Computed values

Compound & Symmetry & Case & Method & Remark & Result & experimental value \\
\hline
HfS$_{6}$TiZr & #156 & -1.5% uniaxial deformation along [11$\bar{2}$0] & r2SCAN+D3(BJ) & - & lowest zone-center optical phonon frequency (negative if imaginary) 23.21 cm^-1 & - \\
Ca$_{4}$La$_{3}$YZn$_{4}$ & #8 & - & r2SCAN+SOC & - & atomic volume 30.0 Å³/atom & - \\
Pb$_{3}$S$_{5}$Zn$_{2}$ & #160 & - & r2SCAN+rVV10 & - & conduction-band effective mass 0.45 m₀ & - \\
Au$_{2}$CaSe$_{2}$ & #164 & - & DFT-PBEsol & - & modulus of rigidity (Hill average) 8.16 GPa; E$_{Hill}$ 23.23 GPa; c$_{11}$ 127.5 GPa; c$_{12}$ 91.34 GPa; c$_{13}$ 25.40 GPa; c$_{33}$ 38.77 GPa & - \\
AlIn$_{3}$N$_{4}$ & #215 & (001) in-plane biaxial strain of -1% & r2SCAN+rVV10 & - & atomic volume 14.0 Å³/atom & - \\
OSeZr & #129 & - & PBEsol on HSE06 bands+SOC & - & mean mobility of electrons over crystal directions at 300 K 203.7 cm²/Vs; μ$_{n}$ (⊥ c, T = 300 K) 237.7 cm²/Vs; electron mobility (∥ c, 300 K) 135.7 cm²/Vs; orientation-averaged mobility of holes at 300 K 174.8 cm²/Vs; μ$_{h}$,ab (300 K) 210.4 cm²/Vs; μ$_{h}$ (∥ c, 300 K) 103.6 cm²/Vs & - \\
CoCu$_{3}$Ti$_{4}$ & #99 & - & hybrid DFT (HSE06) & - & density of electronic states g(E) within roughly 0.2 eV on either side of the Fermi level 0.489 states/eV per atom & - \\
K2Li4BiSb & Pmm2 & - & MACE-MPA-0 (machine-learned potential) & - & lowest zone-center optical phonon frequency (negative if imaginary) 60.19 cm^-1 & - \\
PdY & #63 & +2.4% uniaxial deformation along [010] & DFT (r2SCAN) & - & density of electronic states g(E) within roughly 0.2 eV on either side of the Fermi level 0.681 states/eV per atom; ⟨v$_{F}$⟩ 4.846 10⁵ m/s; σ (uniaxial, tension positive) 1.649 GPa & - \\
ZnIn4P4S & R3m & - & DFT-PBEsol & without LO-TO splitting & highest-frequency Γ mode without LO–TO splitting 354 cm^-1 & - \\
CdMgS$_{3}$SeZn$_{2}$ & #8 & - & hybrid DFT (HSE06) & - & maximum phonon frequency at Γ (simulation cell) 340.8 cm^-1; mixing energy relative to Cd$_{2}$Zn$_{2}$S$_{3}$Se and Mg$_{2}$Zn$_{2}$S$_{3}$Se in the Cmm2 structure 0.231 meV atom⁻¹ & - \\
Be2Zn3S2Se3 & R3m & - & PET-OMAD-S (machine-learned potential) & - & lowest zone-center optical phonon frequency (negative if imaginary) 42.16 cm^-1 & - \\
Mo$_{2}$Si$_{8}$TaW & #47 & - & optB88-vdW & - & formation energy per atom -0.22 eV/atom & - \\
CdGa2O4 & P-42m & -1.2% biaxial strain in the (001) plane & DFT-PBEsol & - & lowest zone-center optical phonon frequency (negative if imaginary) 83.00 cm^-1; mean clamped-ion dielectric constant 4.026; n$_{avg}$ (long-wavelength limit, mean over directions) 2.006 & - \\
InLaZn$_{4}$ & #65 & - & PET-OMAD-S (machine-learned potential) & without LO-TO splitting & highest-frequency Γ mode without LO–TO splitting 224 cm^-1 & - \\
PbS (lead sulfide) & #11 & under 1.5 GPa pressure & M06-SX & - & calculated E$_{gap}$ 1.23 eV & PbS (phase not stated) at ambient pressure: band gap = 0.41 eV (bulk crystal) \\
CrP2 & P63/mmc & - & optB88-vdW+U & doubtful: the gap is so narrow that the bands may be inverted & hole effective mass (harmonic mean over directions) 0.716 m₀ & - \\
MgO$_{4}$Y$_{2}$ & #63 & - & DFT-PBEsol & - & atomic volume 13.0 Å³/atom & - \\
PdNiIn2 & P4/mmm & - & PET-OMat-S (machine-learned potential) & - & lowest zone-center optical phonon frequency (negative if imaginary) 91.55 cm^-1 & - \\
WRuIr2 & P4/mmm & - & DFT (LDA) & - & atomic volume 13.9 Å³/atom & - \\
AlMn$_{2}$Si & #107 & - & hybrid DFT (HSE06) & - & c$_{13}$ 120.1 GPa; c$_{33}$ 401.6 GPa; c$_{44}$ 92.34 GPa; VRH Poisson's ratio 0.236; longitudinal sound velocity v$_{l}$ (polycrystalline) 8.031 km/s; polycrystalline transverse sound velocity 4.721 km/s & - \\
BaCu$_{3}$Pd$_{2}$ & #191 & - & DFT-PBEsol & - & atomic volume 17.1 Å³/atom & - \\
ZrTiGeS6 & P3m1 & - & MVS & - & calculated direct band gap 0.830 eV & - \\
rutile NbO2 & P42/mnm & at 2.5 GPa & r2SCAN+SOC & - & calculated E$_{gap}$ 0.00 eV & NbO2 (I41/a) at ambient pressure: band gap = 0.88 eV \\
AsAu$_{2}$Ni$_{2}$P & #99 & - & AM05 & - & density of electronic states g(E) within roughly 0.2 eV on either side of the Fermi level 0.596 states/eV per atom & - \\
Se$_{3}$Si$_{2}$ & #166 & - & DFT (LDA) & - & lowest zone-center optical phonon frequency (negative if imaginary) 71.89 cm^-1 & - \\
Cd$_{5}$MgSe$_{6}$ & #146 & - & DFT (r2SCAN) & - & cell parameter a 7.479 Å; lattice parameter c 21.12 Å; theoretical density 5.163 g cm⁻³; average nearest-neighbor distance ⟨d$_{NN}$⟩ 2.623 Å & - \\
beta-selenium dioxide & #26 & (001) in-plane biaxial strain of +0.8% & r2SCAN+D3(BJ) & without LO-TO splitting & highest-frequency Γ mode without LO–TO splitting 934 cm^-1 & - \\
Ge5Si3C6 & Cm & - & PET-MAD-S 1.6 (machine-learned potential) & - & bulk modulus K 154 GPa & - \\
Cu$_{10}$InSn & #12 & -2.4% (010) biaxial strain, out-of-plane dimension fixed & hybrid DFT (HSE06) & doubtful & density of electronic states g(E) within roughly 0.4 eV on either side of the Fermi level 0.210 states/eV per atom & - \\
AgAuGe$_{2}$La & #119 & - & DFT-PBEsol & - & lowest zone-center optical phonon frequency (negative if imaginary) 45.67 cm^-1; phonon-limited in-plane resistivity ρ$_{ab}$ at 300 K 20.14 micro-ohm cm; ρ$_{ph}$(300 K) along c 17.48 micro-ohm cm; electron-phonon coupling parameter 0.341; mean free path of electrons at 300 K 10.44 nm & - \\
AsMg$_{2}$N$_{3}$ & #36 & - & DFT-PBEsol & - & θ$_{D}$ from elastic constants 622.5 K & - \\